Computed values

Calculations on MAX-phase Mo2GaC with linear response in PBEsol yield an electron-phonon mass enhancement parameter λ of 0.71.
Calculations on Cd2 Ho1 (P6/mmm) with linear response in PBEsol yield an electron-phonon mass enhancement parameter λ of 0.47.
Calculations on CaNbN2 (R-3m) with linear response in PBEsol yield an electron-phonon mass enhancement parameter λ of 1.18.
Calculations on C3 Mo2 Zr2 (R-3m) with linear response in r²SCAN yield an electron-phonon mass enhancement parameter λ of 0.74.